DFT results

B11 TiAg (P4/nmm), +1.6% uniaxial strain along [110] by HLE17 → density of states within about 0.2 eV of the Fermi level 0.762 states/eV per atom
ilmenite-type ZnSiO3 by HSE → calculated band gap 5.89 eV
Na2CdGeS4 (I-42m) by HSE → calculated band gap 2.73 eV
MoP (P-6m2), -1% biaxial strain in the (11-20) plane by r²SCAN → lattice constant a 3.217 Å, lattice constant c 3.149 Å, density 7.399 g/cm³, mean distance to the nearest neighbour 2.436 Å, shortest distance from P to its first shell of neighbours 2.436 Å, longest distance from P to its first shell of neighbours 2.444 Å; vs expt.: unstrained MoP (P-6m2): density = 7.5 g/cm³; unstrained MoP (hP2, P-6m2): a = 3.23 Å
CoPtPd2 (I-4m2) by PET-OMat-S (machine-learned potential) → volume 14.4 Å³/atom
Ge2Bi2Te5 (Cm), +1.6% biaxial strain in the (100) plane, other dimensions held by GLLB-SC → calculated band gap 0.63 eV
AuAgF6 (P3) by r²SCAN → formation energy -1.14 eV/atom
FePd2Se2 (Ibam), -0.8% uniaxial strain along [010] by PET-OMat-S (machine-learned potential) → volume 16.1 Å³/atom
ZrFeRhTl (F-43m) by GGA-PBEsol → elastic constant C44 91.23 GPa, Poisson's ratio (Hill average) 0.318, longitudinal speed of sound in a polycrystal 4.892 km/s, transverse speed of sound in a polycrystal 2.527 km/s, elastic Debye temperature 333.9 K
Ta5Sb (P-62m) by MS-B86bl → formation energy 0.17 eV/atom
HfS3 (Cmcm), +1% biaxial strain in the (010) plane by PET-MAD-S 1.6+D3(BJ) (machine-learned potential) → energy relative to the unstrained cell 1.714 meV/atom, mean in-plane stress, positive in tension 1.311 GPa
EuCo4P3 (P4/mmm), +1% biaxial strain in the (001) plane by SevenNet-l3i5 (machine-learned potential) → energy relative to the unstrained cell 1.754 meV/atom, mean in-plane stress, positive in tension 1.998 GPa
Cd7Se6Te (C2/m) by r²SCAN → mean distance from the Cd site to its 6 nearest neighbours 2.881 Å
Co2CuAl3 (P4/mmm), +1.5% biaxial strain in the (100) plane, other dimensions held by r²SCAN+rVV10 → density of states within about 0.2 eV of the Fermi level 0.388 states/eV per atom, energy relative to the unstrained cell 6.295 meV/atom, mean in-plane stress, positive in tension 5.555 GPa
HfSn4Se7Te3 (P3m1) by HSE → calculated band gap 0.00 eV
CaLa2Ag6 (P6/mmm), -0.8% uniaxial strain along [11-20] by HSE → calculated band gap 0.00 eV
Bi2RuFeO6 (P4/mmm), at 5 GPa by HSE → net magnetic moment 0.62 μB/atom
alpha-Fe2O3 (R-3c), +1.12% shear strain between [11-20] and [0001] by rigid-ion Morse (force field) → energy relative to the unstrained cell 0.451 meV/atom, shear stress 1.356 GPa
TlFeSe2 (C2/m) by vdW-DF (remark: not the ground state; doubtful) → calculated band gap 0.00 eV; vs expt.: band gap = 0.68 eV (electrical conductivity vs temperature)
Cu2ZnGeTe4 (Ama2), +1.5% uniaxial strain along [010] by r²SCAN → longest distance from Zn to its first shell of neighbours 2.661 Å, mean transverse strain -0.423 %
Ag3Cd2BiO6 (C2/m) by r²SCAN → density of states within about 0.4 eV of the Fermi level 0.192 states/eV per atom, shear modulus (Hill average) 21.32 GPa, Young's modulus (Hill average) 59.85 GPa, Poisson's ratio (Hill average) 0.403, longitudinal speed of sound in a polycrystal 4.182 km/s, transverse speed of sound in a polycrystal 1.684 km/s
InAl3N3P (Cm) by r²SCAN → volume 15.2 Å³/atom
TiNb3C4 (Pmm2), on the lattice of TiNb3B4 by GGA-PBEsol → density of states within about 0.2 eV of the Fermi level 0.449 states/eV per atom
HfSnPtSe6 (P3m1) by r²SCAN → calculated band gap 0.35 eV
In4NP2As (I-42m) by PET-OMat-S (machine-learned potential) → bulk modulus 64 GPa
Sb3Ga4P6As (R3m) by vdW-DF3-opt1 → calculated band gap 0.00 eV
Hf2ZrSe6 (R-3) by GW (G0W0@HSE06) → calculated band gap 1.39 eV
Ti4PtNiAl6 (Imm2), +1% biaxial strain in the (001) plane by HSE → density of states within about 0.4 eV of the Fermi level 0.467 states/eV per atom, energy relative to the unstrained cell 2.265 meV/atom, mean in-plane stress, positive in tension 2.236 GPa
Fe3Pt2Ni3 (P-4m2) by EAM (force field) → lowest optical phonon at the zone centre (negative if imaginary) 92.85 cm⁻¹
UCoAl (P-62m), +2.25% biaxial strain in the (0001) plane by optB86b-vdW → net magnetic moment 0.35 μB/atom
Zn6Hg2S6TeSe (Imm2), -1.6% biaxial strain in the (001) plane by Stillinger-Weber (force field) → volume 22.3 Å³/atom
NbPd6Cu (Amm2), +3% biaxial strain in the (010) plane, other dimensions held by GGA-PBEsol → density of states within about 0.4 eV of the Fermi level 0.793 states/eV per atom, energy relative to the unstrained cell 34.46 meV/atom, mean in-plane stress, positive in tension 11.71 GPa